{"formula": "Mo(110), with half a layer of O in threefold hollows (2×1)", "case": "one impact of a neutral 50 eV Ar atom, incident along the normal, on a line that passes 0.97 Å from Mo 0.1 Å below the top and 1.70 Å from Mo at the top, slab at 0 K, depths below the host's highest atom, negative above it", "xc": "r²SCAN molecular dynamics", "remark": "one trajectory, not a mean", "nearest-neighbor distance dNN of the projectile at 23 fs [Å]": 1.48, "nearest-neighbor distance dNN of the projectile at 32.4 fs [Å]": 1.67, "nearest-neighbor distance dNN of the projectile at 60 fs [Å]": 2.38, "nearest-neighbor distance dNN of the projectile at 73.2 fs [Å]": 2.44, "nearest-neighbor distance dNN of the projectile at 86.1 fs [Å]": 2.76, "nearest-neighbor distance dNN of the projectile at 111.7 fs [Å]": 3.47}
{"formula": "H/Si(100)-(2×1) (two H per dimer, one on each atom)", "case": "one impact of a neutral 50 eV Ar atom, impact at θi = 75°, aimed 1.98 Å off H lying 1.4 Å above the top and 1.01 Å off H lying 1.4 Å above the top, slab held at 0 K, depths counted downward from the highest host atom, negative above it", "xc": "r²SCAN molecular dynamics", "remark": "one trajectory, not a mean", "nearest-neighbor distance dNN of the projectile at 234 fs [Å]": 3.26}
{"formula": "SiO2 α-quartz (0001) surface with 9.7 geminal SiOH per square nanometre after addition of 2.8 HF per square nanometre", "case": "one impact of a neutral 50 eV Ar atom, incident along the normal, on a line that passes 1.49 Å from H 2.4 Å above the top and 1.65 Å from O 1.6 Å above the top, slab at 0 K, depths below the host's highest atom, negative above it", "xc": "r²SCAN molecular dynamics", "remark": "one trajectory, not a mean", "nearest-neighbor distance dNN of the projectile at 27.6 fs [Å]": 1.49, "nearest-neighbor distance dNN of the projectile at 29.6 fs [Å]": 1.47, "nearest-neighbor distance dNN of the projectile at 47.8 fs [Å]": 1.96, "nearest-neighbor distance dNN of the projectile at 94.3 fs [Å]": 2.45, "nearest-neighbor distance dNN of the projectile at 175 fs [Å]": 2.25, "nearest-neighbor distance dNN of the projectile at 252.1 fs [Å]": 2.95}
{"formula": "monolayer of WSe2", "case": "one impact of a neutral 35 eV Ar atom, incident along the normal, on a line that passes 0.51 Å from Se at the top and 1.48 Å from W 1.7 Å below the top, slab at 0 K, depths below the host's highest atom, negative above it", "xc": "r²SCAN molecular dynamics", "remark": "one trajectory, not a mean", "nearest-neighbor distance dNN of the projectile at 45.1 fs [Å]": 2.16, "nearest-neighbor distance dNN of the projectile at 55.9 fs [Å]": 2.39, "nearest-neighbor distance dNN of the projectile at 66.1 fs [Å]": 2.89, "nearest-neighbor distance dNN of the projectile at 75.8 fs [Å]": 3.42, "nearest-neighbor distance dNN of the projectile at 85.5 fs [Å]": 3.94}
{"formula": "bare monoclinic HfO2(-111)", "case": "one impact of a neutral 25 eV Kr atom, incident along the normal, aimed at a point 0.1 Å from the highest Hf atom, on a line that passes 1.69 Å from O at the top and 0.10 Å from Hf 0.9 Å below the top, slab at 0 K, depths below the host's highest atom, negative above it", "xc": "r²SCAN molecular dynamics", "remark": "one trajectory, not a mean", "nearest-neighbor distance dNN of the projectile at 1.3 fs [Å]": 4.02, "nearest-neighbor distance dNN of the projectile at 9.8 fs [Å]": 3.45, "nearest-neighbor distance dNN of the projectile at 18.4 fs [Å]": 2.90, "nearest-neighbor distance dNN of the projectile at 27 fs [Å]": 2.44, "nearest-neighbor distance dNN of the projectile at 35.7 fs [Å]": 2.00, "nearest-neighbor distance dNN of the projectile at 43.3 fs [Å]": 1.71}
{"formula": "bare amorphous Al2O3", "case": "one impact of a neutral 25 eV Ar atom, incident along the normal, aimed at a point 0.1 Å from the highest Al atom, on a line that passes 0.10 Å from Al 0.5 Å below the top and 1.69 Å from O at the top, slab at 0 K, depths below the host's highest atom, negative above it", "xc": "r²SCAN molecular dynamics", "remark": "one trajectory, not a mean; a learned potential made the glass", "nearest-neighbor distance dNN of the projectile at 56 fs [Å]": 2.89, "nearest-neighbor distance dNN of the projectile at 81.4 fs [Å]": 3.29, "nearest-neighbor distance dNN of the projectile at 106.4 fs [Å]": 3.41, "nearest-neighbor distance dNN of the projectile at 131.2 fs [Å]": 3.82}
{"formula": "H:Si0.5Ge0.5(100)-2×1 with one terminal H on each of the two atoms of every dimer", "case": "one impact of a neutral 25 eV Ar atom, normal incidence, aimed 0.1 Å from the highest Si atom, on a line passing 0.50 Å from an H 1.4 Å above the top and 0.10 Å from an Si at the top, slab at 0 K, depths below the host's highest atom, negative above it", "xc": "r²SCAN molecular dynamics", "remark": "one trajectory, not a mean", "nearest-neighbor distance dNN of the projectile at 1.2 fs [Å]": 2.98, "nearest-neighbor distance dNN of the projectile at 7.1 fs [Å]": 2.37, "nearest-neighbor distance dNN of the projectile at 13.1 fs [Å]": 1.84, "nearest-neighbor distance dNN of the projectile at 18.9 fs [Å]": 1.75, "nearest-neighbor distance dNN of the projectile at 25.5 fs [Å]": 1.92, "nearest-neighbor distance dNN of the projectile at 32.5 fs [Å]": 1.59}
{"formula": "NH2- and NH-containing a-Si3N4 in a rearranged atomic configuration", "case": "one impact of a neutral 25 eV O atom, normal impact, in-plane distance from the aim point 1.12 Å for N (depth 4.2 Å) and 0.41 Å for Si (depth 5.2 Å), sample at 0 K, depths referenced to the topmost host atom, negative outward", "xc": "r²SCAN molecular dynamics", "remark": "one trajectory, not a mean; a learned potential made the glass", "nearest-neighbor distance dNN of the projectile at 22.2 fs [Å]": 1.74, "nearest-neighbor distance dNN of the projectile at 25.7 fs [Å]": 1.32, "nearest-neighbor distance dNN of the projectile at 31.1 fs [Å]": 1.15, "nearest-neighbor distance dNN of the projectile at 37 fs [Å]": 1.70, "nearest-neighbor distance dNN of the projectile at 65.2 fs [Å]": 1.52, "nearest-neighbor distance dNN of the projectile at 123.9 fs [Å]": 1.39}
{"formula": "pristine Cu(111)", "case": "one impact of a neutral 25 eV Cl atom, arriving at 90° to the surface plane, directed at a point 0.1 Å from the highest copper atom, line of approach 0.10 Å from top Cu and 1.36 Å from Cu 2.1 Å down from the top, target at 0 K, depths beneath the host's outermost atom, negative toward the vacuum", "xc": "r²SCAN molecular dynamics", "remark": "one trajectory, not a mean", "nearest-neighbor distance dNN of the projectile at 46.8 fs [Å]": 2.97, "nearest-neighbor distance dNN of the projectile at 64.2 fs [Å]": 3.24, "nearest-neighbor distance dNN of the projectile at 82.7 fs [Å]": 3.50, "nearest-neighbor distance dNN of the projectile at 103.6 fs [Å]": 3.78, "nearest-neighbor distance dNN of the projectile at 126.9 fs [Å]": 4.07}